First-principles data

formula; space group; functional; remark; net spin moment [μ_B/atom]
Lu₂ZnSe₄; Fd3̄m, #227; r²SCAN; -; 0.00
Li₂MgPd₂; R3̄m, #166; r²SCAN; -; 0.00
Ruddlesden-Popper Ca₃Ru₂O₇; -; r²SCAN; the magnetic order is undecided; 0.33
Sc₂Si₂S₇; P2₁/c, #14; r²SCAN; -; 0.00
Fe₂AsSe₃; P2₁/c, #14; r²SCAN; -; 0.00
TiCuSi; P-62m; r²SCAN; -; 0.00
Zr₂Ta₂SnC₃Sb; R3m, #160; r²SCAN+rVV10; -; 0.00
LaMoB₄; Pbam, #55; r²SCAN; -; 0.00
MnNi₂InN; P3̄m1, #164; r²SCAN; -; 0.00
LuZnGaO4; P2/m; r²SCAN; -; 0.00
LuCu3O6; C2/m; r²SCAN+U+rVV10; -; 0.00
SrCa₂B₁₂O₂₁; Pm, #6; r²SCAN; -; 0.00